DFT results

formula  symmetry  method  density ρ [g/cm³]  cohesive energy per atom [eV atom⁻¹]
BaCu₂S₂  P3̄m1, No. 164  DFT (r2SCAN)  5.44  4.18